DFT results

## NiCu4 [R-3m, No. 166], uniaxial strain ε = +1.2% along [0001]
MEAM (force field) results
energy relative to the unstrained structure: 1.172 meV/atom
uniaxial tensile stress (negative in compression): 2.693 GPa

## rubidium fluoride [Fm-3m, No. 225], uniaxial strain ε = -1% along [110]
DFT-PBE results
energy relative to the unstrained structure: 0.219 meV/atom
uniaxial tensile stress (negative in compression): -0.334 GPa

## Pb2TiSnO6 [I4mm], -2% uniaxial strain along [100]
SevenNet-l3i5 (machine-learned potential) results
energy relative to the unstrained structure: 3.292 meV/atom
uniaxial tensile stress (negative in compression): -3.898 GPa

## KCu3MnS4 [P-43m], +1.5% biaxial strain in the (001) plane
MACE-MPA-0 (machine-learned potential) results
energy relative to the unstrained structure: 1.177 meV/atom
average in-plane stress (σ_xx + σ_yy)/2 (tensile > 0): 0.600 GPa

## Co3NiSi8 [C2/m, No. 12], uniaxial strain ε = -0.5% along [010]
PET-OMAD-S (machine-learned potential) results
energy relative to the unstrained structure: 0.240 meV/atom
uniaxial tensile stress (negative in compression): -1.168 GPa

## MnCoPd3Ni3 [P4mm], +2% uniaxial strain along [001], other dimensions held
PET-OMat-S (machine-learned potential) results
energy relative to the unstrained structure: 3.191 meV/atom
uniaxial tensile stress (negative in compression): 3.936 GPa

## TiNiCu2Al8 [P422], +2.4% biaxial strain in the (110) plane
SevenNet-l3i5 (machine-learned potential) results
energy relative to the unstrained structure: 5.196 meV/atom
average in-plane stress (σ_xx + σ_yy)/2 (tensile > 0): 2.160 GPa

## MgSiNSb [P3m1, No. 156], uniaxial strain ε = -2% along [0001]
SevenNet-0+D3(BJ) (machine-learned potential) results
remark: doubtful: it relaxed to a cell whose proportions differ from the given one's by over 8%
energy relative to the unstrained structure: 2.232 meV/atom
uniaxial tensile stress (negative in compression): -1.898 GPa

## Si2N2O [Cmc21], -3% biaxial strain in the (001) plane, other dimensions held
PET-OMat-S (machine-learned potential) results
energy relative to the unstrained structure: 20.19 meV/atom
average in-plane stress (σ_xx + σ_yy)/2 (tensile > 0): -8.474 GPa

## Al5P3As2 [I-4m2, No. 119], (110) plane strained biaxially by -0.75%
DFT (r2SCAN) results
energy relative to the unstrained structure: 1.001 meV/atom
average in-plane stress (σ_xx + σ_yy)/2 (tensile > 0): -1.005 GPa

## sodium bismuth sulfide [R-3m, No. 166], uniaxial strain ε = +2% along [11-20]
PET-MAD-S 1.6 (machine-learned potential) results
energy relative to the unstrained structure: 2.129 meV/atom
uniaxial tensile stress (negative in compression): 1.414 GPa

## AlB5N6 [P3m1, No. 156], uniaxial strain ε = -1% along [1-100]
GFN1-xTB (tight binding) results
energy relative to the unstrained structure: 1.328 meV/atom
uniaxial tensile stress (negative in compression): -6.340 GPa

## PaIr3 [Pm-3m], -2.4% biaxial strain in the (001) plane
PET-MAD-S 1.6 (machine-learned potential) results
energy relative to the unstrained structure: 24.97 meV/atom
average in-plane stress (σ_xx + σ_yy)/2 (tensile > 0): -10.45 GPa

## SiGe [Pmma, No. 51], -3% biaxial strain parallel to (100), zero out-of-plane strain
DFT-PBEsol results
energy relative to the unstrained structure: 26.75 meV/atom
average in-plane stress (σ_xx + σ_yy)/2 (tensile > 0): -7.053 GPa

## PbSnSSe [R3m], +2% biaxial strain in the (0001) plane, other dimensions held
PET-MAD-S 1.6 (machine-learned potential) results
energy relative to the unstrained structure: 7.143 meV/atom
average in-plane stress (σ_xx + σ_yy)/2 (tensile > 0): 1.996 GPa

## Sr2TiNbO6 [P4/mmm, No. 123], (100) plane strained biaxially by -0.8%
CHGNet 0.3.0 (machine-learned potential) results
energy relative to the unstrained structure: 1.569 meV/atom
average in-plane stress (σ_xx + σ_yy)/2 (tensile > 0): -2.446 GPa

## Co4GeSi3 [R3, No. 146], [11-20]–[0001] shear strain: +2.25%
DFT-PBE results
energy relative to the unstrained structure: 1.787 meV/atom
shear stress τ: 2.264 GPa

## tetragonal perovskite BTO, (100) plane strained biaxially by +0.5%
r2SCAN+SOC results
energy relative to the unstrained structure: 0.445 meV/atom
average in-plane stress (σ_xx + σ_yy)/2 (tensile > 0): 1.087 GPa

## W3MoO12 [Pmm2], +3% uniaxial strain along [010]
hybrid DFT (HSE06) results
remark: doubtful: it includes the strain energy of another functional's geometry
energy relative to the unstrained structure: 14.13 meV/atom

## VNbO4 [Cmmm, No. 65], uniaxial strain ε = +2.4% along [100]
MACE-MPA-0 (machine-learned potential) results
energy relative to the unstrained structure: 7.026 meV/atom
uniaxial tensile stress (negative in compression): 8.047 GPa

## Co3PdSi4 [R3, No. 146], uniaxial strain ε = +1% along [0001]
SevenNet-l3i5 (machine-learned potential) results
energy relative to the unstrained structure: 0.521 meV/atom
uniaxial tensile stress (negative in compression): 1.421 GPa

## SnSSe [P63mc, No. 186], (0001) plane strained biaxially by -0.8%
DFT (LDA) results
energy relative to the unstrained structure: 1.335 meV/atom
average in-plane stress (σ_xx + σ_yy)/2 (tensile > 0): -1.176 GPa

## molybdenum ditelluride, two-dimensional crystal, ε_yy = +4.5%, other strain components zero, y in-plane and ⊥ shortest lattice vector
Stillinger-Weber (force field) results
energy relative to the unstrained structure: 18.91 meV/atom
σ_2D (uniaxial, tensile positive): 3.549 N/m

## HFeSe2 [Pnnm], +2% biaxial strain in the (001) plane, other dimensions held
PET-OMat-S (machine-learned potential) results
energy relative to the unstrained structure: 8.090 meV/atom
average in-plane stress (σ_xx + σ_yy)/2 (tensile > 0): 4.211 GPa

## InGa3Al2P2As4 [P1, No. 1], uniaxial strain ε = +1% along [100]
PET-OMat-S (machine-learned potential) results
energy relative to the unstrained structure: 0.652 meV/atom
uniaxial tensile stress (negative in compression): 0.935 GPa

## Ge2Si [C2/m, No. 12], (001) plane strained biaxially by +0.5%
DFT-PBEsol results
energy relative to the unstrained structure: 0.528 meV/atom
average in-plane stress (σ_xx + σ_yy)/2 (tensile > 0): 0.785 GPa

## WTiO4 [Pmmm, No. 47], (100) plane strained biaxially by +1.5%
PET-OMAD-S (machine-learned potential) results
energy relative to the unstrained structure: 6.223 meV/atom
average in-plane stress (σ_xx + σ_yy)/2 (tensile > 0): 6.103 GPa

## WMo3N4 [P63mc, No. 186], (0001) plane strained biaxially by +2%
PET-MAD-S 1.6 (machine-learned potential) results
energy relative to the unstrained structure: 10.50 meV/atom
average in-plane stress (σ_xx + σ_yy)/2 (tensile > 0): 8.097 GPa

## rock-salt barium telluride [Fm-3m, No. 225], uniaxial strain ε = +2.4% along [001]
DFT (LDA) results
energy relative to the unstrained structure: 5.272 meV/atom
uniaxial tensile stress (negative in compression): 1.780 GPa

## W3ZrS4Se4 [P-6m2, No. 187], (0001) plane strained biaxially by -2.4%
GFN1-xTB (tight binding) results
remark: doubtful: it relaxed to a cell whose proportions differ from the given one's by over 8%
energy relative to the unstrained structure: 14.46 meV/atom
average in-plane stress (σ_xx + σ_yy)/2 (tensile > 0): -4.816 GPa

## GeSi15 [Amm2, No. 38], (010) plane strained biaxially by -1.6%
PET-OMAD-S (machine-learned potential) results
energy relative to the unstrained structure: 5.688 meV/atom
average in-plane stress (σ_xx + σ_yy)/2 (tensile > 0): -2.816 GPa

## PtCd2Zn [P4/mmm, No. 123], uniaxial strain ε = -2% along [001]
DFT (LDA) results
remark: doubtful
energy relative to the unstrained structure: 1.539 meV/atom